{"formula": "non-crystalline Si4O5N2", "case": "reaction Si-N + H2O → Si-OH + H-N of one molecule with one Si-N bond, one representative 1.73 Å bond, attacked Si coordinated by 2 O and 2 N, leaving N by 3 Si at 107° and 129° to that bond", "xc": "r2SCAN+rVV10", "remark": "barely checked against measurements; a learned potential made the glass; probably about 0.2 eV too low, to judge by coupled cluster on molecules; the attacked bond doesn't fully break", "transition-state energy relative to the gas-phase molecule and pristine glass [eV]": 1.25}
{"formula": "amorphous SiO2 with 4.1 OH/nm²", "case": "reaction Mo(cht)(CO)3 → Mo(cht)(CO)2* + CO (Mo(cht)(CO)3 = tricarbonyl(cycloheptatriene)molybdenum) at a full inhibitor layer of (dimethylamino)trimethylsilane (bound by SiMe3(NMe2) + H* → SiC3H9* + C2H7N; 2.8 per nm²), less one molecule per cell,, supercell area of 1.45 nm²", "xc": "r2SCAN+rVV10", "remark": "not checked against measurements; from a constrained structure, not a true saddle; one patch of a glass that a learned potential made; the slab has a lower form", "apparent activation energy relative to the separated reactants [eV]": 1.28, "E_a from the adsorbed state [eV]": 2.03, "shift of the transition-state energy by the inhibitor, inhibited less uninhibited surface, each at its best site [eV]": 0.60}
{"formula": "clean (110) facet of W", "case": "reaction [C4H10O3P]H* + Hf(OtBu)4 → [C4H10O3P]Hf(OtBu)3* + tBuOH (Hf(OtBu)4 = tetrakis(tert-butoxo)hafnium) at a full inhibitor layer of butylphosphonic acid (bound by BuPO3H2 → PC4H10O3* + ½ H2; 5.4 per nm²), less one molecule per cell,, supercell area of 1.48 nm²", "xc": "optB88-vdW//r2SCAN+rVV10", "remark": "not checked against measurements; a higher saddle may lie on the way; an inhibitor lifts off the surface, over an unknown barrier; an unconfirmed saddle; the reference layer relaxed to a lower form", "apparent activation energy relative to the separated reactants [eV]": -0.02, "E_a from the adsorbed state [eV]": 1.12}
{"formula": "amorphous Hf2Si2O5N2", "case": "reaction Si-N + H2O → Si-OH + H-N of one molecule with one Si-N bond, at one 1.69 Å bond picked for a low transition state, with the attacked Si bonded to 3 O and 1 N, and the leaving N to 1 Si and 3 Hf at angles of 95°, 97° and 138° to the bond", "xc": "r2SCAN+rVV10", "remark": "barely checked against measurements; a learned potential made the glass; other bonds change too; probably about 0.2 eV too low, to judge by coupled cluster on molecules; the search is unsure in glasses with a metal; the attacked bond doesn't fully break", "transition-state energy relative to the gas-phase molecule and pristine glass [eV]": 0.03}